Computed values

1. am-InGaZnO4, O atom (bonded to 1 In, 2 Ga and 1 Zn; 2.69 Å from the defect) at an O vacancy holding two H (charge 0; as two H on metals; the missing O was bonded to 2 In and 1 Ga; nearest metals In at 2.0 Å, Ga at 2.0 Å, In at 2.9 Å, Ga at 3.6 Å and Ga at 3.9 Å): HSE06 on r2SCAN geometries (remark: such values missed their lab check; a learned potential made the glass; includes a lasting rearrangement of the glass) C_Q(¹⁷O) -4.56 MHz
2. amorphous 4:2:3 indium-gallium-zinc oxide, O atom (bonded to 1 In, 1 Ga and 1 Zn at 1.82 to 2.07 Å), melt-quench model no. 3, without defects: r²SCAN (remark: such values missed their lab check; a learned potential made the glass) C_Q(¹⁷O) 4.26 MHz, quadrupole asymmetry parameter η 0.78
3. amorphous 1:3:6 indium-gallium-zinc oxide, O atom (bonded to 1 Ga and 2 Zn at 1.80 to 1.99 Å), melt-quench model no. 2, without defects: r²SCAN (remark: such values missed their lab check; a learned potential made the glass) C_Q(¹⁷O) 5.57 MHz, quadrupole asymmetry parameter η 0.30
4. am-In2O3, O atom (bonded to 4 In; 3.31 Å from the defect) at an O vacancy (charge 0; the missing O was bonded to 4 In; nearest metals In at 1.8 Å, In at 2.0 Å, In at 2.6 Å, In at 3.0 Å and In at 3.7 Å): HSE06 on r2SCAN geometries (remark: such values missed their lab check; a learned potential made the glass; it may ionize in a larger cell) C_Q(¹⁷O) -3.12 MHz